Simulation summary

[GGA-PBEsol] kotulskite (PdTe) (P63/mmc): E_f = -0.4 eV per atom; vs expt.: formation enthalpy -9 kcal/mol (298 K)
[HSE] CoNi₄Cu₃ (P2/m, No. 10), +1% equibiaxial strain in (001): net magnetic moment μ = 0.7 μB per atom
[MACE-MPA-0 (machine-learned potential)] Ca₂LaNbO₆ (P2₁/c, No. 14): V/N = 14 Å³ per atom
[TM] Mn2C (P63/mmc): density of states N(E) averaged over approximately E_F ± 0.2 eV = 0.497 states/eV per atom
[MACE-MPA-0 (machine-learned potential)] V₂WFe (Fm3̄m, No. 225) (remark: without LO-TO splitting): highest optical phonon frequency at Γ = 234 cm-1
[DFT-LDA] HfW4Se10 (P-3m1): density of states N(E) averaged over approximately E_F ± 0.4 eV = 0.461 states/eV per atom
[HSE] Fe2NiZnN (P4/mmm) (remark: doubtful: it includes the strain energy of another functional's geometry): E_f = -0.1 eV per atom
[r²SCAN] TlNbF₈ (Amm2, No. 38) (remark: doubtful: two programs disagree under PBEsol): optical constant k at λ = 193 nm = 0.747